First-principles data

Q: What does r2SCAN give for K2NbO3(OH) in P2/c?
A: The atomic volume is 13.4 A^3/atom.